DFT results

Q: What does HSE06 give for Ag2Be7Te8 [P-4m2]?
A: The computed bandgap energy is 1.77 eV.

Task: estimate the r2SCAN result for MgSi2C2 [#166].
Answer: compression modulus 168 GPa